First-principles data

Compound & Symmetry & Method & Result \\
\hline
Hf4CN3 & Pm-3m, #221 & DFT-PBEsol & volume 11.5 Å³ per atom \\
Co2Mo2TiSi3 & Cmcm, #63 & RPBE & density of states within about 0.4 eV of the Fermi level 0.519 states/eV per atom \\